According to r²SCAN, VSi4 [C222, #21] has an E_form of 0.06 eV atom⁻¹.